Computed values

* BiOCl on HfS3: r²SCAN+rVV10 with HSE06 band edges (remark: this method failed a lab check: barrier for holes) band offset VBM(HfS3) − VBM(BiOCl) 1.62 eV
* Ba3In2O6(001) [I4/mmm]/Li2AgSb(100) [F-43m] interface: r²SCAN+rVV10 work per unit area to separate the interface into two free surfaces 1.08 J/m2, shortest interatomic distance across the interface 1.77 Å, interface dipole -0.762 eV
* P-3m1 PtSe2(0001) on Pnma MoO3(100): r²SCAN+rVV10 (remark: this method failed a lab check: work of separation) work per unit area to separate the interface into two free surfaces 0.239 J/m2
* KBr(110) [Fm-3m]/KO(110) [Cmce] heterojunction, lattice match 2: r²SCAN+rVV10 with HSE06 band edges band offset VBM(KBr) − VBM(KO) -2.07 eV, band offset CBM(KBr) − CBM(KO) -0.788 eV
* Al(111) [Fm-3m]/SnWO4(010) [Pnna] interface: r²SCAN+rVV10 shortest interatomic distance across the interface 2.87 Å, interface dipole 0.148 eV
* GeO2(10-10) [P3_121]/MgCN2(01-12) [R-3m] heterojunction: r²SCAN+rVV10 with HSE06 band edges band offset VBM(GeO2) − VBM(MgCN2) -1.92 eV, band offset CBM(GeO2) − CBM(MgCN2) -1.51 eV
* TiO2(110) [P4_2/mnm]/Ta2O5(110) [C2/c] heterojunction: r²SCAN+rVV10 with HSE06 band edges band offset VBM(TiO2) − VBM(Ta2O5) -0.639 eV, band offset CBM(TiO2) − CBM(Ta2O5) -1.95 eV
* chalcopyrite MgP2Sn: r²SCAN incompressibility 63 GPa
* AgPb gate electrode on amorphous Al2O3: r²SCAN (remark: a learned potential made the glass) vacuum work function of the electrode cleaved from the insulator 3.88 eV, work of separation with slabs frozen at the interface geometry 0.252 J/m2
* Pnma BaCO3(001) on P-3m1 HfS2(0001): r²SCAN+rVV10 work per unit area to separate the interface into two free surfaces 0.256 J/m2, shortest interatomic distance across the interface 3.06 Å, interface dipole -0.824 eV
* Fe3Si(111) [Fm-3m]/ZrCl2(0001) [R3m] interface: r²SCAN+rVV10 (remark: this method failed a lab check: work of separation) work per unit area to separate the interface into two free surfaces 0.443 J/m2
* CsBr(110) [Pm-3m]/InGaO3(0001) [P6_3/mmc] heterojunction, lattice match 2: r²SCAN+rVV10 with HSE06 band edges band offset VBM(CsBr) − VBM(InGaO3) 0.386 eV, band offset CBM(CsBr) − CBM(InGaO3) 2.66 eV
* P63/mmc Nd(0001) on Fddd RuAl2(111): r²SCAN+rVV10 with HSE06 band edges (remark: this method failed a lab check: a barrier's change between two metals on one substrate; 4f levels left out) electron Schottky barrier 0.846 eV, hole Schottky barrier -0.252 eV
* Pnma SrCaSn(001) on Pa-3 FeS2(100): r²SCAN+rVV10 work per unit area to separate the interface into two free surfaces 1.07 J/m2, shortest interatomic distance across the interface 2.68 Å, interface dipole -2.14 eV
* TaB2(0001) [P6/mmm]/CuBr(110) [F-43m] interface: r²SCAN+rVV10 shortest interatomic distance across the interface 2.53 Å, interface dipole -0.0124 eV
* Pca21 HfO2(110) on Fd-3m C(110), fit 2: r²SCAN+rVV10 shortest interatomic distance across the interface 1.32 Å
* Fd-3m HfW2(111) on I4/mmm MoSi2(110): r²SCAN+rVV10 work per unit area to separate the interface into two free surfaces 4.90 J/m2, shortest interatomic distance across the interface 2.61 Å, contact potential difference Φ(HfW2) − Φ(MoSi2) 1.12 eV
* LaOBr(001) [P4/nmm]/AlP(110) [F-43m] heterojunction: r²SCAN+rVV10 with HSE06 band edges band offset VBM(LaOBr) − VBM(AlP) -1.53 eV, band offset CBM(LaOBr) − CBM(AlP) 1.23 eV
* Ir3Ga gate electrode on amorphous HfO2: r²SCAN with HSE06 band edges (remark: a learned potential made the glass; doubtful) hole Schottky barrier 3.32 eV
* CuAlTe2(110) [I-42d]/InP(110) [F-43m] interface: r²SCAN+rVV10 work per unit area to separate the interface into two free surfaces 1.37 J/m2, shortest interatomic distance across the interface 2.22 Å, interface dipole 0.0785 eV
* Ga(001) [Cmce]/K2HgO2(001) [I4/mmm] interface: r²SCAN+rVV10 with HSE06 band edges (remark: this method failed a lab check: a barrier's change between two metals on one substrate) electron Schottky barrier 0.757 eV, hole Schottky barrier 2.53 eV
* SrMg(100) [Pm-3m]/Ti3InN(100) [Pm-3m] interface: r²SCAN+rVV10 work per unit area to separate the interface into two free surfaces 1.96 J/m2, shortest interatomic distance across the interface 2.10 Å, contact potential difference Φ(SrMg) − Φ(Ti3InN) -0.214 eV
* TiN(100) [Fm-3m]/Gd2O3(110) [Ia-3] interface: r²SCAN+rVV10 with HSE06 band edges (remark: this method failed a lab check: a barrier's change between two metals on one substrate; 4f levels left out) electron Schottky barrier 1.16 eV, hole Schottky barrier 4.23 eV
* NaTlO2(10-14) [R-3m]/GaAs(110) [F-43m] interface: r²SCAN+rVV10 work per unit area to separate the interface into two free surfaces 0.717 J/m2, shortest interatomic distance across the interface 1.80 Å, interface dipole -1.34 eV